Calculated properties

At the HSE06 level, Pd₂CoAu (space group No. 123) shows a calculated E_gap of 0.00 eV. At the HSE06 level, In₃AlSb₄ (space group No. 25) shows a calculated E_gap of 0.71 eV.